According to r2SCAN, orthorhombic SrScCu10 (space group #47) has a heat of formation of -0.09 eV atom⁻¹.
According to r2SCAN+U, Cs2V3MoF12 (space group R-3m) has a heat of formation of -3.09 eV atom⁻¹.